formula & symmetry & theory & remark & largest atomic spin magnetic moment [Bohr magnetons] \\
\hline
Se5TaV & I4mm, No. 107 & PBE & doubtful & 0.281 \\
Mn6O16Sr4W & I-4m2, No. 119 & PBE+U & - & 3.910 \\